Simulation summary

Measurements on La2Sn2O7 (Fd-3m) find a band gap of 4.3 eV (pyrochlore) and a band gap of 4.5 eV (pyrochlore). When La2Sn2O7 (Fd-3m) is calculated with r2SCANh, the theoretical minimum vertical gap between the valence and conduction bands is 4.41 eV, the theoretical energy gap including spin-orbit interaction is 4.40 eV, the density is 6.80 g/cc and the E_hull (compound itself excluded from the hull) is -121 meV atom⁻¹.
We ran r2SCAN on Zr5C3Sb2 (R-3m) and found that its shear modulus is 74 GPa and its Young's modulus is 192 GPa.
We ran r2SCAN on Tm4Ir7Ge6 (#229) and found that its cell volume per atom is 17 Å^3/atom.
We ran PBEsol on KCaFe4P4 (#123) and found that its cell volume per atom is 16 Å^3/atom.
We ran r2SCAN on Ba2YCoO5 (P21/c) and found that its net magnetic moment μ is 0.0 μB per atom.
We ran r2SCAN on Mg7Ga4 (#187) and found that its net magnetic moment μ is 0.0 μB per atom.
We ran r2SCAN+U on MnTe2O5 (#133) and found that its density is 5.14 g/cc and its E_hull (compound itself excluded from the hull) is 3 meV atom⁻¹.
When Pr24Mg7Bi (#123) is calculated with r2SCAN (remark: 4f moments left out; the magnetic order is undecided), the net magnetic moment μ is 0.0 μB per atom.
When Pb23CrSn8Te32 (#8) is calculated with r2SCAN+rVV10, the cell volume per atom is 33 Å^3/atom.
We ran r2SCAN+rVV10 on AgMg2InSe4 (#8) and found that its compression modulus is 47 GPa.
We ran G0W0@r2SCAN, before the exciton on rock-salt MgO and found that its theoretical G0W0 band gap without excitonic effects is 8.19 eV.
We ran r2SCAN+rVV10 on Na2ReBr6 (#162) and found that its maximum atomic magnetic moment μ_max is 1.99 μ_B, its μ_0M_s is 0.00 T and its magnetic energy difference ΔE = E_other − E_FM (lowest-energy other order) is -12 meV per magnetic atom.